Q: What does r2SCAN meta-GGA give for BaMn2Sn2 (I4/mmm)?
A: The largest spin magnetic moment in an atom-centered sphere is 4.15 μB.